Tl2NbBr2I4 in I4/mmm | GGA-PBEsol (remark: without LO-TO splitting) | maximum zone-center phonon frequency (no LO-TO splitting): 264 1/cm
Li2MgNi3H9 in P-3m1, -1.5% biaxial strain in the (0001) plane | PET-OMat-S (machine-learned potential) | cell volume per atom: 6.9 A^3/atom
Cd2GeSe4 in No. 82 | HSE | calculated band gap Eg: 1.93 eV
Re5Al in Cmmm | GGA-PBEsol | mass density: 18.26 g/cm3 | mean nearest-neighbour distance: 2.665 angstrom | cell length a: 3.986 angstrom | length of lattice vector b: 10.90 angstrom | lattice parameter c: 4.012 angstrom | average Al-site bond length (12 nearest neighbors): 2.752 angstrom
B4P3As in No. 121 | AM05 | hole effective mass (harmonic mean over directions): 0.275 mₑ
S in No. 2, at 1.5 GPa | r²SCAN+D3(BJ) | hole effective mass (harmonic mean over directions): 2.456 mₑ
Nb3VO10 in No. 1, -1.6% biaxial strain in the (001) plane | PET-OMAD-S (machine-learned potential) | strain-induced change in total energy: 3.844 meV/atom | avg. in-plane stress (+ = tension): -3.462 GPa
SrTlO3 in No. 221 | GGA-PBEsol | DOS within ~0.2 eV of EF: 0.291 states/eV per atom | shear modulus (VRH average): 47.67 GPa | Hill Young's modulus EH: 125.3 GPa | single-crystal elastic constant C11: 216.8 GPa | single-crystal elastic constant C12: 60.61 GPa | single-crystal elastic constant C44: 33.86 GPa
Nb8Au in No. 139, -1% biaxial strain in the (001) plane | GFN1-xTB (tight binding) | cell volume per atom: 17.9 A^3/atom
Mn2Co3NiAu2N in No. 42, -0.75% biaxial strain in the (001) plane | HSEsol | maximum local spin moment: 3.634 μB
IrNO2F6 in No. 65 | rev-vdW-DF2 | cell volume per atom: 13.0 A^3/atom
NbSSe in No. 160 | optB88-vdW | cell volume per atom: 21.3 A^3/atom
Mn5Ni in No. 47 | r²SCAN | mass density: 8.789 g/cm3 | mean nearest-neighbour distance: 2.290 angstrom | cell length a: 2.418 angstrom | length of lattice vector b: 3.872 angstrom | lattice parameter c: 6.727 angstrom | average Ni-site bond length (14 nearest neighbors): 2.535 angstrom
Sc8ZrN6 in No. 148, at 1.5 GPa | HSE12s | calculated band gap Eg: 0.00 eV
Zr2WSi2 in No. 127 | vdW-DF3-opt1 | cell volume per atom: 16.8 A^3/atom
TaW2Pt in No. 225 | EAM (force field) | min. optical phonon freq. at Γ (imag. as negative): 119.9 1/cm
Al8Pb in I4/mmm | SCAN+rVV10 | cell volume per atom: 17.8 A^3/atom
Y2Ir6Al3B in P-6m2 | r²SCAN | E_form: -0.81 eV/atom
ordered PtS0.2Se1.6Te0.2 in No. 156 | GFN1-xTB (tight binding) | calculated band gap Eg: 0.00 eV
Fe5Pt6Co in Cmmm | PET-OMat-S (machine-learned potential) | shear modulus (VRH average): 85.88 GPa | Hill Young's modulus EH: 224.5 GPa | ν_VRH: 0.307 | vL (polycrystal): 4.532 km/s | polycrystalline shear wave velocity: 2.392 km/s | Debye temperature (elastic): 331.1 K
Ga6N2P3As in No. 156 | GGA-PBEsol | B0: 95 GPa
Sc4TiMnCu6 in No. 164 | GGA-PBEsol | E_form: -0.14 eV/atom
Mg3TeSe2 in No. 71, -2% biaxial strain in the (010) plane | OFR2 | cell volume per atom: 21.2 A^3/atom
Cu2ZnGeS2Te2 in No. 5 | GGA-PBEsol | B0: 68 GPa
Sr2TiRuO6 in No. 139 | HSE | DOS within ~0.4 eV of EF: 0.177 states/eV per atom | spin polarisation near the Fermi level: -100 % | maximum local spin moment: 1.302 μB
Fe6Si in No. 166, spins ferromagnetic | PBEsol+SOC | magnetic moment per atom: 1.81 μB/atom
ordered AlP0.8Sb0.2 in No. 160, -0.75% uniaxial strain along [0001] | HSE | calculated band gap Eg: 0.60 eV
AlB2-type NbB2 in P6/mmm | SG4 | cell volume per atom: 9.1 A^3/atom
TiWO5 in No. 38, -3% biaxial strain in the (010) plane | GGA-PBEsol | DOS within ~0.2 eV of EF: 0.093 states/eV per atom | strain-induced change in total energy: 37.19 meV/atom | avg. in-plane stress (+ = tension): -15.64 GPa
La2Cu3ZnSn4 in No. 115, +1.5% biaxial strain in the (001) plane, other dimensions held | r²SCAN | mean nearest-neighbour distance: 2.786 angstrom | shortest Cu–X distance (X in the first shell): 2.553 angstrom | longest center-to-vertex distance in the Cu coordination polyhedron: 2.700 angstrom
Ta2NbW2Mo4 in No. 12 | PET-OMAD-S (machine-learned potential) | shear modulus (VRH average): 86.50 GPa | Hill Young's modulus EH: 231.3 GPa | ν_VRH: 0.337 | vL (polycrystal): 5.046 km/s | polycrystalline shear wave velocity: 2.501 km/s | Debye temperature (elastic): 331.0 K
WZnAl2 in No. 139 | GGA-PBEsol | E_form: -0.12 eV/atom